{"compound": "ZrNb3Fe", "space_group": "R3m", "method": "DFT (PBEsol)", "electronic density of states near the Fermi level (within about 0.2 eV) [states/eV per atom]": 0.935}